Within PBE, the (101) surface of Pb4SiGe (space group P4/mmm) (8.3 Å film) is found to have an electronic density of states near the Fermi level (within about 0.2 eV) of 0.595 states/eV per atom.
Within PBE, a (001)-oriented film of Ni3In2Sb2 (~10 Å thick, indexed on the ordered crystal's axes, outermost Ni replaced by Pd) (remark: doubtful) is found to have an electronic density of states near the Fermi level (within about 0.2 eV) of 0.563 states/eV per atom.
Within PBE, a (111)-oriented LiGa3 surface (space group Pm-3m, no. 221) (slab thickness = 4.6 Å) (remark: doubtful) is found to have an electronic density of states near the Fermi level (within about 0.2 eV) of 0.395 states/eV per atom.
a (100)-oriented YCu2Ge2 surface (space group I4/mmm, no. 139) (slab thickness = 8.0 Å) was studied in PBE, where its electronic density of states near the Fermi level (within about 0.2 eV) equals 0.489 states/eV per atom.
Within PBEsol, TiPd2Zn (space group P4/mmm, no. 123) is found to have an electronic density of states near the Fermi level (within about 0.2 eV) of 0.896 states/eV per atom and an avg. Fermi velocity v_F of 2.762 10⁵ m/s.
a (001)-oriented Mo4GaS8 surface (space group F-43m, no. 216) (slab thickness = 4.8 Å) was studied in AM05, where its electronic density of states near the Fermi level (within about 0.2 eV) equals 0.389 states/eV per atom and its highest spin magnetic moment among all atomic sites equals 0.000 μ_B.
Within PBEsol, TaGa2Al (space group I-4m2) is found to have an electronic density of states near the Fermi level (within about 0.2 eV) of 0.158 states/eV per atom and an avg. Fermi velocity v_F of 3.859 10⁵ m/s.
Within PBE+rVV10L, a (010)-oriented ordered Zr0.5Ti0.5Si surface (space group Pmn2_1, no. 31) (slab thickness = 20.1 Å) is found to have an electronic density of states near the Fermi level (within about 0.2 eV) of 0.489 states/eV per atom.